tetragonal Na2PoI6 in I4/m / PBEsol / electron effective mass m*: 0.62 m0
YInSe2 in R-3m / WC / electron effective mass m*: 0.64 m0
cubic ordered BaS0.75Se0.25 in Pm-3m / WC / electron effective mass m*: 0.43 m0
Si2STeSe2 in Cm / LDA (remark: doubtful: it relaxed to a cell whose proportions differ from the given one's by over 8%) / electron effective mass m*: 0.50 m0
orthorhombic ordered Cd0.75Zn0.25Te in Pmm2 / r2SCAN / electron effective mass m*: 0.10 m0
Li4OBrI in I4mm / PBEsol / electron effective mass m*: 0.42 m0
rhombohedral In2Ga5As7 in R3m / r2SCAN / electron effective mass m*: 0.03 m0
rhombohedral Cs3TlF4 in R3m / TM / electron effective mass m*: 0.67 m0
cubic Al2VAsO8 in F-43m / r2SCAN / electron effective mass m*: 4.72 m0
tetragonal RbLiHgSe2 in I-4m2 / LDA / electron effective mass m*: 0.10 m0
triclinic RbGaBrCl2 in P1 / PBEsol / electron effective mass m*: 0.88 m0
Pb3Ge2S2Se3 in R3m / r2SCAN / electron effective mass m*: 0.22 m0